DFT results

Cu2Ta4O11 (100) [C2221] by r²SCAN+U -> ionization energy 6.54 eV
Zn(N3)2 [P21/c] by HSE06+D3 -> volume 13.9 Å³/atom